Computed values

transition-state theory on r2SCAN+rVV10 predicts that HfCl4 adsorbed on a full inhibitor layer of pyridine (bound by pyridine → C5H4N* + ½ H2; 4.7 per nm²), less one molecule per cell, on pristine Cu(111) (surface cell area 1.48 nm², p = 10 Pa) (remark: not checked against measurements; it binds more strongly between the inhibitors; rates may be too high at low temperature; with estimated vibrations) has a log₁₀ of the equilibrium fractional surface coverage of the undissociated molecule at 250 °C, reactions excluded of -5.9.

r2SCAN+rVV10 gives Ca/Zr co-substituted wurtzite AlN with cation-site fractions of 16.7% Ca and 16.7% Zr (zero stress, single Al32Ca8Zr8N48 SQS, monodomain state) (remark: not checked against measurements) an elastic tensor component C11 of 267 GPa, an elastic tensor component C12 of 132 GPa, an elastic tensor component C13 of 116 GPa, an elastic tensor component C33 of 220 GPa and an elastic tensor component C44 of 80 GPa.

transition-state theory on rev-vdW-DF2//r2SCAN+rVV10 (no better than guessing on published processes) predicts that the initial uptake of tetrakis(ethylmethylamido)hafnium with no inhibitor on bare Cu(111) versus AlN(0001), with NH2 on three in four of the top Al atoms and NH3 on the rest (precursor at 10 Pa) (remark: this method missed its lab check on sticking probabilities; first steps on ideal surfaces, not a film's selectivity; this approach missed its lab check on selectivity; uptake on Cu(111) may be too high) has a log10[uptake rate on Cu(111) / uptake rate on AlN] at 150 °C of 11.5, a log10[uptake rate on Cu(111) / uptake rate on AlN] at 250 °C of 10.6 and a log10[uptake rate on Cu(111) / uptake rate on AlN] at 350 °C of 9.1.

LC-ωPBE-D3(BJ)/SMD//B3LYP-D4 gives Si–Si bond cleavage in the silicon cluster model SiH2(SiH3)-SiH3 by HF and acetic acid in aqueous solution (associative route in 1 M pre-associated etchant with 3 extra explicit solvent waters) (remark: this method missed its lab check) a Gibbs free energy of the reactant complex relative to the separated reactants at 25 °C of 34.5 kJ/mol, a ΔG of the adduct intermediate with respect to the separate reactants at 25 °C of 87.6 kJ/mol, a free-energy change at 25 °C on going from the separated reactants to the second transition state (in which Si–Si breaks and H is transferred) of 113.3 kJ/mol and a Gibbs energy ΔG of the post-reactive complex relative to the reactants at infinite separation (25 °C) of -41.6 kJ/mol.

ωB97M-V/SMD//B3LYP-D4 with no outer waters gives [Fe(C2H4N4)(OH)(H2O)4]²⁺ dissolved in water (octahedral, sextet, ligand bound by 1 ring N, protonated at ring N; ligand, in any protonation state: 3-amino-1,2,4-triazole) a HOMO level of -9.230 eV, a lowest virtual orbital energy εL (possibly a diffuse state) of -1.493 eV, a solvation energy ΔE_solv in implicit solvent of -815.4 kJ/mol and a total dipole moment (COM origin) of 2.85 D.

transition-state theory on r2SCAN+rVV10 (no better than guessing on published processes) gives the initial uptake of tricarbonyl(trimethylenemethane)ruthenium after the inhibitor butylamine (100 Pa; a layer with a one-molecule gap in each cell wherever it stays) on bare Ru(0001) versus methylated amorphous SiO2 (a model of SiOCH), with 2.8 Si-CH3 and 1.4 OH per nm² (precursor at 10 Pa) (remark: this method missed its lab check on sticking probabilities; first steps on ideal surfaces, not a film's selectivity; one patch of a glass that a learned potential made; the slab may have a lower form; this approach missed its lab check on selectivity; uptake on Ru(0001) may be too high; uptake on SiOCH may be too low) a log10[uptake rate on Ru(0001) / uptake rate on SiOCH] at 150 °C of 11.0.

rev-vdW-DF2 predicts that the (301) surface of Pt2Si (space group I4/mmm) (outer planes as cut: Pt/Si/Pt/Pt at depths of 0.0/0.3/0.6/1.3 Å, axes: 4.0 × 4.0 × 6.0 Å) (remark: not checked against measurements) has a workfunction of 5.3 eV. As measured, Pt2Si (I4/mmm) has a work function of 5.6 eV.

DFT (r2SCAN) predicts that wurtzite GaN with 8.33% Y on the cation sublattice (0% biaxially strained (0001) film, disorder represented by a single Ga44Y4N48 SQS, concerted polarization flip through the flat-layered hexagonal structure) has a ferroelectric polarization Ps along c, half of the total reversal 2P_s of 126.6 μC/cm2.

DFT (r2SCAN) gives P at the Σ17 (530)[001] symmetric tilt boundary in bcc Mo (solute concentration at the boundary of 1 atom/0.87 nm²) (remark: only its sign was checked against measurements) a Rice-Wang strengthening energy per solute atom (positive = strengthening, negative = embrittling), solute in its most stable site on either fracture surface of -1.51 eV and a ΔW_sep (solute at its lowest-energy fracture-surface site) of -0.28 J/m2.

r2SCAN+rVV10 predicts that the reaction O-H* + (O)2GaMe* → (O)3Ga* + CH4 (later ligand exchange; following O-H* + GaMe3 → O-GaMe2* + CH4 and then O-H* + O-GaMe2* → (O)2GaMe* + CH4; the grafted Ga is bonded to two O and two OH of the surface) on hydroxylated β-Ga2O3(010) surface (5.8 terminal OH nm⁻², 5.8 bridging OH nm⁻²) (surface supercell of 1.37 nm²) (remark: not checked against measurements) has an overall reaction energy, products separated of 0.62 eV, an energy of reaction to the adsorbed products (desorption not included) of 0.38 eV and a desorption energy of the gas-phase product of 0.25 eV.

DFT (r2SCAN) predicts that an In atom (bonded to 5 O; 3.97 Å from the defect) at an O vacancy holding one H (charge +1; as H on metal; the missing O was bonded to 1 In, 1 Ga and 2 Zn; nearest metals Ga at 1.9 Å, In at 2.3 Å, Zn at 2.6 Å, Zn at 3.1 Å and In at 3.6 Å) in a-InGaZnO4 (remark: not checked against measurements; a learned potential made the glass; includes a lasting rearrangement of the glass; without the cell's charged background, about 0.2 eV higher per unit of positive charge; with the core hole its sign may differ) has an In 1s binding energy shift without final-state effects, relative to the In average in the defect-free film of 0.04 eV and an initial-state ΔBE(In 1s) vs. the same atom without the defect of -0.11 eV.

ωB97X-D3(BJ) gives gaseous TaCl3Br⁺ (singlet, cation of: bromotrichlorotantalum) a zero-point vibrational energy of 0.145 eV, a lowest vibrational frequency in the harmonic approximation of 102 1/cm and a highest harmonic vibrational frequency of 480 1/cm.

ωB97M-V//ωB97X-D3(BJ) predicts that the dissociative attachment process e + ZnHI → I⁻ + ZnH in the gas phase (remark: not checked against measurements) has a reaction threshold energy from thermochemistry at 0 K of 0.44 eV.

HSE06-D3(BJ)//r2SCAN+rVV10 with a ωB97M-V cluster correction gives the etch step (*Si)2(*SiH)SiF + HF(g) → (*Si)(*SiH)SiF2 + *SiH (HF breaking the Si-Si back bond; biaxially strained by +2%) on Si(100)-(2×1), with one H on each dimer atom (1.23 nm² cell) (remark: not checked against measurements) a ΔE_ads prior to reaction (< 0 when bound) of -0.35 eV and an energy of reaction (infinitely separated reactants to product) of -0.96 eV.

harmonic transition-state theory on RPBE//rev-vdW-DF2 gives the Ta(CH3NCH2)_ads → Ta_ads + CH3NCH2_ads step on the Al-terminated Al3Ta(110) surface a log10(kf/s⁻¹) at 200 °C of -1.5, a log10(kf/s⁻¹) at 300 °C of 1.2, a log10(kf/s⁻¹) at 400 °C of 3.1 and a log10 of the reverse rate coefficient in s⁻¹ per surface site at 300 °C, for unit coverages of the reacting species of 11.7.

DFT (r2SCAN) predicts that the Σ7 (21-30)[0001] symmetric tilt grain boundary in hcp Os (remark: not checked against measurements) has an ideal work of separation of 6.14 J/m2.

DFT-PBEsol predicts that pseudomorphic Os/TiN(111) with a clean, Ti-terminated substrate (remark: the same calculation in r2SCAN+rVV10 missed its lab check on wetting; the slab's magnetism may be an artefact) has an incremental formation energy per atom of layer 1 vs. unstrained bulk metal (negative values indicate wetting) of 0.34 eV, an energy change per atom on transferring metal from its unstrained bulk to monolayer 2 of 0.91 eV, an energy change per atom on transferring metal from its unstrained bulk to monolayer 3 of 0.39 eV, a surface energy change Δγ at 1 ML, with the film metal referenced to its bulk of 0.70 J/m2 and a monolayer binding energy per adatom, relative to atoms in vacuum, for the first ML (> 0 if bound) of 9.12 eV.

ωB97M(2)//PBE0-D3(BJ) predicts that the gas-phase reaction Li(nacnac) → Li + nacnac (nacnac: N,N'-dimethyl-2,4-pentanediiminato) (remark: not checked against measurements) has a bond dissociation enthalpy (BDE) at 298 K of 394.4 kJ/mol.

PBE0-D3(BJ)//ωB97X-D3(BJ) gives the gas-phase dissociative ionization e⁻ + CHI3 → CHI2 + I⁺ + 2 e⁻ a reaction threshold energy from thermochemistry at 0 K of 12.21 eV.

r2SCAN-D4//ωB97X-D3(BJ) predicts that the gas-phase dissociative electron attachment e⁻ + BH2(NEt2) → BH(NEt2) + H⁻ (remark: not checked against measurements) has a reaction threshold energy from thermochemistry at 0 K of 3.61 eV.

r2SCAN ΔSCF on r2SCAN+rVV10 geometries gives a surface O atom (bonded to 2 Ta; 3.0 Å below the surface's top heavy atom; one of 10 alike) of amorphous Ta2O5 with 4.7 OH groups/nm² (remark: its lab check passed, but had no case like this; one small patch, and a learned potential made the glass; the surface is metastable, as it has a lower form) an O 1s XPS binding energy on the vacuum scale with single-line experimental calibration of 535.31 eV, a binding energy offset of the oxygen 1s photoemission peak from the substrate's own peak of 0.07 eV, an initial-state part of BE(O 1s) − BE(substrate O 1s) of 0.02 eV and a final-state contribution to the O 1s core-level shift relative to the substrate peak of 0.05 eV.

ωB97X-D3(BJ) predicts that gaseous GeH(OH)3⁻ (doublet, anion of: trihydroxygermane) (remark: the ion is at best metastable) has a largest O–Ge–O bond angle of 108 °.

r2SCAN-D4//ωB97X-D3(BJ) predicts that the gas-phase ion-pair formation e⁻ + WO2Me2 → W(O)Me2⁺ + O⁻ + e⁻ (remark: not checked against measurements) has a reaction threshold energy from thermochemistry at 0 K of 13.60 eV.

r2SCAN ΔSCF on r2SCAN+rVV10 geometries predicts that a Si atom (bonded to 2 H and 2 Cl, and to N of the surface) of intact adsorbed SiH2Cl2 on amorphous Si3N4 bearing 4.3 NH2 groups and 4.3 NH groups per square nanometer (at a coverage of 0.86/nm²) (remark: not checked against measurements; one small patch, and a learned potential made the glass; the surface is metastable, as it has a lower form) has a binding-energy shift ΔEB of the Si 2p3/2 level from that of Si bound to 2 H and 2 Cl in gaseous SiH2Cl2 of -2.94 eV, an initial-state effect on the Si 2p3/2 XPS shift from Si bound to 2 H and 2 Cl in the free SiH2Cl2 molecule of -1.47 eV and a final-state contribution to the Si 2p3/2 core-level shift relative to Si bonded to 2 H and 2 Cl in gas-phase SiH2Cl2 of -1.47 eV.